hexagonal BaI2: theory against experiment

Lattice constant a
- measured: 9.147 Å (anti-Fe2P type, powder, high-pressure form)
- calculated, DFT-PBEsol: 9.036 Å
- calculated, r2SCAN+D3(BJ): 9.167 Å
- calculated, DFT-PBE: 9.229 Å
- calculated, PBE+D3(BJ): 9.101 Å
- calculated, DFT-r2SCAN: 9.223 Å

Lattice constant c
- measured: 5.173 Å (anti-Fe2P type, powder, high-pressure form)
- calculated, DFT-r2SCAN: 5.22 Å
- calculated, r2SCAN+D3(BJ): 5.162 Å
- calculated, DFT-PBE: 5.253 Å
- calculated, PBE+D3(BJ): 5.117 Å
- calculated, DFT-PBEsol: 5.087 Å